Calculated properties

Formula & Case & Functional & Remark & Result \\
\hline
wurtzite gallium nitride & substitutional Cd on the Ga site (Cd$_{Ga}$), net spin moment: 1 μB for charge 0, 0 μB for charge -1 & DFT-r2SCAN & such barriers missed their lab check, and real ones can be far lower & Marcus hole-capture barrier, q = -1 0.00 eV \\
(Mg, Hf)-codoped w-AlN with Mg on 16.7% and Hf on 16.7% of cation sites & (0001) layer biaxially strained by +1%, one Al$_{32}$Mg$_8$Hf$_8$N$_{48}$ quasirandom cell, no configurational averaging & DFT-PBEsol & not checked against measurements & c-axis longitudinal speed of sound under open-circuit conditions 7.26 km/s \\
amorphous indium gallium zinc oxide with an atomic ratio of In:Ga:Zn = 2:1:3 & O atom (neighbours Ga at 1.84 Å (which has 4 O), Zn at 1.95 Å (4 O), In at 2.19 Å (6 O); 3.5 Å from the defect) at an O vacancy holding one H (charge -1; as H on metal; the missing O was bonded to 1 In, 1 Ga and 2 Zn; nearest metals In at 1.9 Å, Ga at 1.9 Å, Zn at 2.4 Å, Zn at 2.4 Å and Zn at 3.4 Å) & HSE06 on r2SCAN geometries & such values missed their lab check; a learned potential made the glass; it may ionize in a larger cell; metals trap two of the electrons, and in HSE06 such forms are almost never as stable as charge +1 & ¹⁷O quadrupole coupling constant (C_Q) 4.27 MHz; EFG tensor asymmetry 0.64 \\
pair of neutral Sr and In atoms in vacuum & lowest state found, E(AB) − E(A) − E(B) & scalar-relativistic PBE0 & not checked against measurements & interaction potential at an internuclear distance of 0.3 Å 10975.7 eV; interaction potential at an internuclear distance of 0.35 Å 7514.0 eV; interaction potential at an internuclear distance of 0.4 Å 5254.7 eV; interaction potential at an internuclear distance of 0.45 Å 3711.8 eV; interaction potential at an internuclear distance of 0.5 Å 2709.5 eV; interaction potential at an internuclear distance of 0.6 Å 1558.2 eV \\
slab of Mo(110) with preadsorbed O (0.50 ML, 2×1 pattern, threefold hollow positions) and 14.3 Cl atoms subsequently adsorbed per nm² & removal of one surface atom as MoO2Cl2(g), 1.12 nm² supercell & rev-vdW-DF2//r2SCAN+rVV10 & not checked against measurements; a rebuilt layer, which a real surface needn't reach; an upper bound & lowest-energy removal cost among the sites examined, any ligands taken off the surface 2.45 eV \\
elementary step acac* + H$_2$O* -> Hacac* + OH* on the Ir(111) surface & Hacac: acetylacetone (enol), acac: acetylacetonate & r2SCAN+rVV10//rev-vdW-DF2 & the same calculation in rev-vdW-DF2 missed its lab check; the top lies below the separated reactants or products & activation barrier with respect to the separately adsorbed reactants 0.15 eV \\
RuAl(110) (clean surface) & surface Al atom (bonded to 6 Ru and 2 Al, and to F of the adsorbate; level with the adsorbate-free surface's top heavy atom; one of 2 alike) beside reacted CF3 (split into CF (on Ru) and 2 × F (on Al and Ru)), θ = 1.00 nm⁻² & RPBE ΔSCF on r2SCAN+rVV10 geometries & its lab check passed, but had no case like this; its calibration, in a metal, may not carry over; other products may be lower & Al 2p3/2 binding energy (referenced to the Fermi level, calibrated to one measured line) 72.53 eV \\
gas-phase dissociative ionization e⁻ + W(iPr)F5 → WF5⁺ + iPr + 2 e⁻ & - & ωB97M-V//ωB97X-D3(BJ) & not checked against measurements & thermochemical threshold at 0 K 10.95 eV \\
Re(0001) with 3.8×10¹⁴ F/cm² on its terrace & etch step *ReF5 + *F → ReF6(g) (the Re is an adatom, and takes F from the terrace), 1.05 nm² supercell & rev-vdW-DF2//r2SCAN+rVV10 & not checked against measurements; the open-shell product is less sure; the product is barely a minimum & desorption energy of the volatile product 1.75 eV \\
slab model of the antipolar orthorhombic Pbca Hf$_{0.5}$Zr$_{0.5}$O$_2$ (011) surface (free-standing, 7 cation layers) & Miller indices referred to a 10.0 × 5.2 × 5.1 Å cell, alternating Hf and Zr planes, clean surface & one-shot HSE06 on r2SCAN+rVV10 orbitals and geometries & this method missed its lab check; the k-mesh can miss a band edge & depth of the bulk valence band maximum below the higher of the two surface vacuum levels 7.71 eV; ionization energy from the bulk VBM at the surface with the lower vacuum level 7.67 eV \\
N vacancy near the SiO$_2$/Si$_3$N$_4$ interface & 3.6 Å from interface 2 in a-Si$_3$N$_4$, coordinated by 3 Si & HISS & one site in one model; the same calculation in HSE06 missed its lab check & effective U for charge state -1 0.81 eV \\
Σ67 (337)[1-10] symmetric tilt grain boundary in rock-salt TiC & - & DFT-PBEsol & not checked against measurements & work of separation into two free surfaces 4.71 J/m^2 \\
amorphous HfO2 on amorphous SiO2 (model 2) & Hf atom (bonded to 7 O at 2.04 to 2.36 Å; 5.4 Å into the amorphous HfO2 from the interface) in a stack & PBEsol ΔSCF on HSE06 geometries & atoms' shifts narrowly missed their lab check; one small model of the interface; the frozen core made Hf's shifts 21% too large in test molecules & Hf 4f XPS peak shift towards higher binding energy from the average position inside the amorphous HfO$_2$ 0.25 eV; initial-state Hf 4f core-level shift with respect to the average line position inside the a-HfO$_2$ 0.30 eV; electronic relaxation contribution to the Hf 4f BE shift from the average over interior hafnium atoms of the amorphous HfO$_2$ -0.05 eV \\
zero-bias MIM junction of FE ZrO$_2$(001) (Pca2_1) with Al(111) on both sides & single-domain slab with 8 cation planes, fcc aluminum strained to fit it, atomically abrupt interfaces, polarization measured from the cubic fluorite structure & self-consistent HSE06 on r2SCAN+rVV10 geometries & not checked against measurements; the electrode is strained by up to 6.5%; a hybrid is unreliable in the metal & out-of-plane electric field E$_{film}$ (negative if opposed to the polarization P) 0.6 MV/cm \\
reaction NbCp2* → Nb(Cp)* + (Cp)* on Si-terminated NbSi2(10-12) & - & harmonic transition-state theory on rev-vdW-DF2 & this method missed its lab check on barriers & log10 of the rate constant of the forward reaction in s⁻¹ at 200 °C 11.3; log10 of the rate constant of the forward reaction in s⁻¹ at 300 °C 11.7; log10 of the rate constant of the forward reaction in s⁻¹ at 400 °C 11.9; log10 of the reverse rate constant in s⁻¹ at 300 °C, per site at unit coverages 1.1 \\
amorphous indium gallium zinc oxide with an atomic ratio of In:Ga:Zn = 3:1:2 & O atom (bonded to 1 In, 1 Ga and 2 Zn; 2.96 Å from the defect) at interstitial H (charge -1; as H on metal; nearest metals Zn at 1.6 Å, In at 2.1 Å, Zn at 2.6 Å, Zn at 2.7 Å and Zn at 3.1 Å) & DFT-r2SCAN & such values missed their lab check; a learned potential made the glass; usually not the lowest form at this charge & ¹⁷O quadrupole coupling constant (C_Q) -2.77 MHz; EFG tensor asymmetry 0.46 \\
amorphous Si3N4 with 4.3 NH2 and 4.3 NH per nm² & reaction N-H* + Mo(C6H6)2 → N-Mo(C6H6)(C6H6·H)*, 1.16 nm² cell, gas at 10 Pa & transition-state theory on r2SCAN+rVV10 & this method missed its lab check on sticking probabilities; a lower path may exist; a structure isn't fully relaxed; an approximate top, which may be no true saddle; its edge-sharing tetrahedra may be unusually reactive; one patch of a glass that a learned potential made; the product can fall back, so it assumes a further step that takes 1 s; the slab has a lower form & log₁₀ of the net reaction rate per surface site (s⁻¹) at 150 °C, side reactions ignored -17.6; log₁₀ of the net reaction rate per surface site (s⁻¹) at 250 °C, side reactions ignored -16.9; log₁₀ of the net reaction rate per surface site (s⁻¹) at 350 °C, side reactions ignored -16.4; log₁₀ of the net reaction rate per surface site (s⁻¹) at 450 °C, side reactions ignored -16.1 \\
pristine ruthenium (0001) substrate & O atom (bonded to H and C) of intact adsorbed HCOOH, θ = 0.99 nm⁻² & PBEsol ΔSCF on r2SCAN+rVV10 geometries & not checked against measurements; at best metastable, as a reacted form is lower & O 1s BE shift (adsorbate-free surface WF added, ref. O bound to H and C in HCOOH gas) -2.45 eV \\
bare GaAs(110) & C atom (in C2H6Ga; bonded to 3 H and Ga; one of 2 alike) of reacted GaMe3 (split into C2H6Ga (on As) and CH3 (on Ga)), coverage 0.74 per nm² & PBEsol ΔSCF on r2SCAN+rVV10 geometries & not checked against measurements; other products may be lower & C 1s binding energy shift with respect to C bound to 3 H and one Ga in gaseous trimethylgallium -0.88 eV \\
Pd/Si-terminated Fe2P-type Pd2Si(0001) with one adsorbed O atom per cell & cut with its top layer 1.75 Å above the next (Pd/Si) layer, termination variant 1, 145 Å² surface cell & DFT-r2SCAN & - & d_Pd-O (mean, added atom–substrate bonds) 2.30 Å; d_Si-O (mean, added atom–substrate bonds) 1.58 Å \\
Ta(NH$_2$)Cl* → Ta(NH)Cl* + H* on the N-terminated ε-TaN(10$\bar{1}$1) surface & - & harmonic transition-state theory on r2SCAN+rVV10//rev-vdW-DF2 & the same calculation in rev-vdW-DF2 missed its lab check on barriers & log10 of the rate constant of the forward reaction in s⁻¹ at 200 °C 5.3; log10 of the rate constant of the forward reaction in s⁻¹ at 300 °C 6.7; log10 of the rate constant of the forward reaction in s⁻¹ at 400 °C 7.6; log10 of the reverse rate constant in s⁻¹ at 300 °C, per site at unit coverages -3.5 \\
Al2O3 on Ge(001) & Ge atom (bonded to 4 Ge at 2.44 to 2.47 Å; 7.6 Å into the Ge from the interface) in a stack & HSE06 ΔSCF & atoms' shifts narrowly missed their lab check; one small model of the interface & Ge 2p chemical shift from the average binding energy in the bulk-like region of the elemental Ge 0.00 eV \\
polar orthorhombic (Pca21) HfO$_2$ with La on 6.25% of the cation sites and Nb on 6.25% of the cation sites & (001) layer biaxially strained by -2%, one Hf$_{28}$La$_2$Nb$_2$O$_{64}$ quasirandom cell, no configurational averaging & r2SCAN+rVV10 & not checked against measurements & cell parameter a 5.152 Å; b 4.957 Å; c 5.153 Å \\
perovskite-phase SrHfO$_3$ with 1 scandium and 1 niobium co-substituted for hafnium in every 8 formula units & lowest arrangement found, stress-free, space group P-1, pseudocubic axes a ≤ b ≤ c, single domain at 0 K and fixed strain & DFT-PBEsol & not checked against measurements & large-signal permittivity along b over ±1 MV/cm 37.1; ΔP$_b$ from 0 to 1 MV/cm (E ∥ b) 3.19 μC/cm²; charged energy density for a b-axis field of 1 MV/cm 1.59 J/cm³ \\